We ran r²SCAN+rVV10 on monoclinic UPbNa$_2$Te$_4$ (P2/m) and found that its U-projected spin moment magnitude from a calculation with spin-orbit coupling is 2.04 μ_B.
We ran r²SCAN+rVV10 on triclinic ReTl$_2$Br$_6$ (P$\bar{1}$) and found that its Re-projected spin moment magnitude from a calculation with spin-orbit coupling is 1.86 μ_B.
When Sr3HfV2O9 (C2) is calculated with r²SCAN+U, the V-projected spin moment magnitude from a calculation with spin-orbit coupling is 0.75 μ_B.
When Bi2MoSbO8 (Cmmm) is calculated with r²SCAN+U, the Mo-projected spin moment magnitude from a calculation with spin-orbit coupling is 0.50 μ_B.
When monoclinic UAgTl$_2$Se$_4$ (P2/m) is calculated with r²SCAN+rVV10, the U-projected spin moment magnitude from a calculation with spin-orbit coupling is 1.30 μ_B.
When Tl3PdF6 (I4/m) is calculated with DFT (r2SCAN), the Pd-projected spin moment magnitude from a calculation with spin-orbit coupling is 0.58 μ_B.
We ran DFT (r2SCAN) on orthorhombic Pu$_2$TlS$_6$ (Immm) and found that its Pu-projected spin moment magnitude from a calculation with spin-orbit coupling is 4.22 μ_B and its total spin magnetic moment with spin-orbit coupling is 8.68 μB per formula unit.
When orthorhombic VRaSeS$_2$ (Amm2) is calculated with r²SCAN+rVV10, the V-projected spin moment magnitude from a calculation with spin-orbit coupling is 1.23 μ_B and the total spin magnetic moment with spin-orbit coupling is 1.02 μB per formula unit.
We ran r²SCAN+U on monoclinic K$_3$PuB$_2$O$_6$ (C2/m) and found that its Pu-projected spin moment magnitude from a calculation with spin-orbit coupling is 4.29 μ_B and its total spin magnetic moment with spin-orbit coupling is 4.86 μB per formula unit.
When cubic AlPdCoHf (F$\bar{4}$3m) is calculated with DFT (r2SCAN), the Co-projected spin moment magnitude from a calculation with spin-orbit coupling is 1.58 μ_B.
When KNpPuCl6 (P-31c) is calculated with r²SCAN+rVV10, the Np-projected spin moment magnitude from a calculation with spin-orbit coupling is 3.70 μ_B, the Pu-projected spin moment magnitude from a calculation with spin-orbit coupling is 5.08 μ_B and the total spin magnetic moment with spin-orbit coupling is 9.74 μB per formula unit.
When ScNi2IrB (P4/mmm) is calculated with DFT (r2SCAN), the Ni-projected spin moment magnitude from a calculation with spin-orbit coupling is 0.26 μ_B.